Simulation summary

- (100)-oriented BeCd3S4 surface (I-42m), 11.2 Å film: LDA electron affinity 5.56 eV
- (010)-oriented SrCa3Zn surface (Cm), 4.1 Å film: HSE06 theoretical band gap 0.00 eV
- HfTiO4 (Pnc2), Hf_Ti^{0} defect, 24-atom cell: r2SCAN theoretical widest gap near the Fermi level 3.800 eV, theoretical gap between filled and empty levels 3.800 eV [measured: HfTiO4 (orthorhombic, Pbcn): optical gap = 3.42 eV (nanostructure, nanocrystalline sputtered film, allowed indirect transition, optical transmission)]
- BaCaLa (P4/nmm): PBEsol formation energy 0.06 eV per atom
- Mg3Rh2NiIn3 (P-62m): r2SCAN formation energy -0.34 eV per atom
- (010)-oriented Ca2AlSi surface (Amm2), 11.1 Å film: HISS (remark: doubtful: it includes the strain energy of another functional's geometry) surface energy 0.93 J/m²
- SnGeSi2O8 (P1): MACE-MPA-0+D3(BJ) (machine-learned potential) formation energy -2.30 eV per atom
- In5AlP2As4 (P3m1), V_As^{0} defect (site 4 of 4), 48-atom cell, from the pure elements: r2SCAN (remark: doubtful) formation energy 2.93 eV
- Au4Cu4Ge (I4/mmm): PET-MAD-S 1.6 (machine-learned potential) volume 15.0 Å³ per atom
- RhPt5, (100) film, about 10 Å thick, with Ir for the outermost Pt: HSE06 theoretical band gap 0.00 eV
- CoC4N2H8O4 (C2/m): rVV10 (remark: doubtful: two programs disagree under rVV10) theoretical band gap 0.31 eV
- Ti3Ga, thin film exposing the (111) face, about 9 Å thick, with Au for the outermost Ga: r2SCAN net magnetic moment 0.33 μB per atom
- Cu3Ru3Ir2 (P-3m1): OFR2 (remark: doubtful: it includes the strain energy of another functional's geometry) formation energy 0.11 eV per atom
- RuSeTe (P213), neutral Se-on-Ru antisite, 24-atom cell, from the pure elements: r²SCAN+rVV10 formation energy 3.88 eV
- Cd2Hg3S2Te3 (R3m), (11-20) surface, 4.4 Å film: HISS theoretical smallest direct gap 2.535 eV
- Na5H4F (C2/m): PET-MAD-S 1.6 (machine-learned potential) shear modulus (Hill average) 23.43 GPa, Young's modulus (Hill average) 53.38 GPa, Poisson's ratio (Hill average) 0.139, longitudinal speed of sound in a polycrystal 5.679 km/s, transverse speed of sound in a polycrystal 3.677 km/s, elastic Debye temperature 508.0 K